First-principles data

[r2SCAN meta-GGA] Sn3SiGe2C2 (space group #35) (remark: doubtful: the cell and its end members may not have kept one structure): energy relative to the composition-weighted average of Sn3SiGe4 and Sn3SiC4 in their P-43m forms = 278.7 meV atom⁻¹